Computed values

Task: estimate the r2SCAN+rVV10 result for an ultrathin sheet of Sb2S2BrI (space group Pmn21, no. 31) (thickness 1 layer) (remark: doubtful: it includes the strain energy of another functional's geometry).
Answer: ΔE_f -0.50 eV atom⁻¹

Task: estimate the PBEsol+D3(BJ) result for a selenium-on-antimony substitution (next to 2 Al and 2 Ga) in AlGa3P2Sb2 (space group Cm, no. 8) (substitution level 1/8).
Answer: computed HOMO-LUMO energy gap ΔE_HL 0.000 eV

Task: estimate the DFT-PBEsol result for O substituting for N in θ-TaN (space group P-6m2) (25% O).
Answer: electronic density of states near the Fermi level (within about 0.4 eV) 0.334 states/eV per atom

Task: estimate the SevenNet-0 (machine-learned potential) result for FeNiB2 (space group Pmn21).
Answer: volume 8.0 Å³ per atom